{"compound": "4H-SiC", "space_group": "P63mc", "system": "vacancy of C, 4H polytype, charge -1, spin 1/2, on the quasi-cubic site of C, about Cs symmetry", "method": "r2SCAN on HSE06 geometries", "summed spin population Σρ(C) [electrons]": 0.29, "summed spin population Σρ(Si) [electrons]": 0.71}